Cl substituting for Co at the Σ5 (310)[001] symmetric tilt grain boundary in fluorite CoSi2, 1.12 solute atoms per nm² by r2SCAN (remark: a lower structure may exist) => shortest Cl-Si distance 2.32 Å, shortest Cl-Co distance 2.33 Å, Bader charge of the Cl solute -0.76 e, expansion normal to the boundary, relative to the clean one 0.06 Å
Cl at the asymmetric 82° grain boundary (-1 3 -2)/(-1 0 1) in C54 TiSi2, lowest arrangement found, 4.97 solute atoms per nm², with a the shortest axis and c the longest by r2SCAN (remark: the solute changed the boundary's structure; a lower structure may exist) => shortest Cl-Si distance 2.20 Å, mean Bader charge of the Cl solute atoms -0.72 e, mean Voronoi volume of the Cl solute atoms 21.9 Å³